DFT results

ZrTi3C2Se2 (P3m1, no. 156), neutral selenium on the titanium site (Se(Ti)) (site 1 of 3), 32-atom cell; HSE06 hybrid DFT; calculated occupied-unoccupied gap: 0.000 eV
Nb2Fe (I4/mmm); vdW-DF-C09; average DOS within approximately ±0.2 eV of the Fermi level: 0.894 states/eV per atom; avg. Fermi velocity vF: 3.546 10⁵ m/s; spin polarization around the Fermi energy: 36.93 %; largest single-site spin moment (m_max): 1.236 μB
CsAgZrF6 (P312, no. 149), neutral interstitial oxygen atom (O(i)), 27-atom cell, from the pure elements; SevenNet-l3i5+D3(BJ) (machine-learned potential); energy of formation: 1.69 eV
Y3PtZn2 (P-3m1, no. 164), (11-20) facet, 9.8 Å film; DFT (PBEsol); electron work function: 3.47 eV
Ca2Pd6As3 (P-62m, no. 189), (10-10) facet, 12.6 Å film; r2SCAN meta-GGA; average nearest-neighbor distance ⟨dNN⟩: 2.548 Å; slab thickness between the outermost nuclei: 11.35 Å; minimum distance between any two atoms: 2.448 Å
MgPb4Se5 (C2/m), (010) surface, 8.4 Å film; HSE06 hybrid DFT; calculated lowest direct band-gap energy E_dir: 2.096 eV
Pd5Au7 (C2/m, no. 12), (100) facet, 6.4 Å film; r²SCAN+SOC (remark: doubtful: it includes the strain energy of another functional's geometry); E_surf: 1.43 J/m²
LaRhPdP2, thin (100)-oriented layer, about 8 Å thick (on the ordered crystal's own axes); PBEsol+SOC; average DOS within approximately ±0.2 eV of the Fermi level: 0.613 states/eV per atom
YScPd (Pnma, no. 62); r²SCAN+rVV10; average DOS within approximately ±0.4 eV of the Fermi level: 1.026 states/eV per atom
Sc2Au3Ag (P4mm), (110) surface, 7.4 Å film; DFT (PBEsol); E_surf: 1.26 J/m²
Ba2Si (Pnma), (010) surface, 13.2 Å film; DFT (PBEsol); E_vac − E_VBM: 2.34 eV
Sc12Ga2AlZn (Imm2, no. 44); GAM (remark: doubtful: it includes the strain energy of another functional's geometry); formation energy from the elements: -0.23 eV per atom